DFT results

crystal  symmetry  system  functional  result
LiGaAsCl  I212121  under biaxial strain of +2% in the (010) plane  GGA-PBE  E_strained − E_unstrained 1.832 meV atom⁻¹; mean in-plane stress σ_∥ (positive = tensile) 0.718 GPa
ordered W0.5Mo0.5Se2  P-6m2  under biaxial strain of +2.25% in the (0001) plane  rev-vdW-DF2  E_strained − E_unstrained 13.63 meV atom⁻¹; mean in-plane stress σ_∥ (positive = tensile) 4.473 GPa
LiBeP  P4/nmm  under biaxial strain of +0.5% in the (001) plane  r²SCAN  E_strained − E_unstrained 0.358 meV atom⁻¹; mean in-plane stress σ_∥ (positive = tensile) 0.900 GPa
HfSnSi2O8  P2  +2% (010) biaxial strain, out-of-plane dimension fixed  r²SCAN  E_strained − E_unstrained 10.78 meV atom⁻¹; mean in-plane stress σ_∥ (positive = tensile) 8.189 GPa
In2NAs  P3m1  under biaxial strain of +0.5% in the (0001) plane  MACE-MPA-0 (machine-learned potential)  E_strained − E_unstrained 0.409 meV atom⁻¹; mean in-plane stress σ_∥ (positive = tensile) 0.599 GPa
Cs2HgO2  I4/mmm  under biaxial strain of -1% in the (001) plane  GGA-PBE  E_strained − E_unstrained 0.670 meV atom⁻¹; mean in-plane stress σ_∥ (positive = tensile) -0.258 GPa
ordered MgSe0.75Te0.25  Cm  +3% (001) biaxial strain, out-of-plane dimension fixed  GGA-PBEsol  E_strained − E_unstrained 14.15 meV atom⁻¹; mean in-plane stress σ_∥ (positive = tensile) 2.602 GPa
ordered Mg0.5Zn0.5SiN2  P21  under uniaxial strain of -0.8% in the [100] direction  PET-OMAD-S+D3(BJ) (machine-learned potential)  E_strained − E_unstrained 0.567 meV atom⁻¹; applied uniaxial stress (σ > 0 for tension) -2.186 GPa
ZrCl4  P2/c  under uniaxial strain of +2.4% in the [100] direction  PBE+D3(BJ)  E_strained − E_unstrained 0.394 meV atom⁻¹; applied uniaxial stress (σ > 0 for tension) 0.266 GPa
γ-CuBr  -  under uniaxial strain of +2% in the [111] direction  optB86b-vdW  E_strained − E_unstrained 1.130 meV atom⁻¹; applied uniaxial stress (σ > 0 for tension) 0.813 GPa
MgGeN2  P3m1  under biaxial strain of -1.5% in the (0001) plane  MS2  E_strained − E_unstrained 6.204 meV atom⁻¹; mean in-plane stress σ_∥ (positive = tensile) -5.226 GPa
TiTaCo6  P4/mmm  under uniaxial strain of -1.5% in the [100] direction  SevenNet-0 (machine-learned potential)  E_strained − E_unstrained 0.703 meV atom⁻¹; applied uniaxial stress (σ > 0 for tension) -1.224 GPa